We ran DFT-HSE06 on triclinic Rb2K4Tl2SeCl7 (P1, #1) (middle dopant–dopant configuration) and found that its calculated widest gap near the Fermi level is 2.613 eV, its calculated gap between filled and empty levels is 2.613 eV and its interaction energy of the pair (negative for attraction) is -1.334 eV.

We ran CAM-B3LYP on tetragonal TiSiC2 (P-4m2, #115) and found that its calculated widest gap near the Fermi level is 3.981 eV and its calculated gap between filled and empty levels is 3.981 eV.

When S substituting for As in InAl2P2As (P63mc) (1 in 8) is calculated with DFT-HSE06, the calculated widest gap near the Fermi level is 1.034 eV and the calculated gap between filled and empty levels is 0.000 eV.

We ran DFT-HSE06 on a Zr substitutional on Sc (site 3 of 4) in orthorhombic Sc3GaN4 (Pmmm, #47) (8.33% Zr doping) and found that its calculated widest gap near the Fermi level is 1.261 eV and its calculated gap between filled and empty levels is 0.000 eV.